Calculated properties

At the DLPNO-CCSD(T)/CBS//B3LYP-D4 plus ωB97M-V/SMD solvation level, the Si(SiH3)3-H + HO2⁻ reaction (aqueous Si-H oxidation, cluster model of Si) (+1 explicit H2O, [etchant] = 1 M, multi-step oxidation mechanism) (remark: this method missed its lab check; in ωB97M-V/SMD it lies below a neighboring minimum, so is no barrier from that side; with so few waters the separated reactants lie too high, so the etchant seems too reactive) shows a free energy of the Si–O bond-forming transition state TS1 relative to the isolated reactants at 25 °C of 32.6 kJ/mol.